formula	space group	system	functional	distance from Na to its nearest atom (in the bulk, charge +1) [Å]	Löwdin charge of Na (in the bulk, charge +1) [e]
CdTe	No. 216	Na interstitial at the perfect screw dislocation, Burgers vector 1/2⟨110⟩, line along ⟨110⟩, core structure: shuffle set, in the middle of a six-membered ring, one defect per 18.5 Å of line	r²SCAN	3.07	0.57